DFT results

* orthorhombic SrCrO2 (Cmcm): r²SCAN+U+rVV10 heat of formation -2.50 eV atom⁻¹
* Sr4Cu3IrO12 (Im-3m): r²SCAN magnetic moment 0.00 μB per atom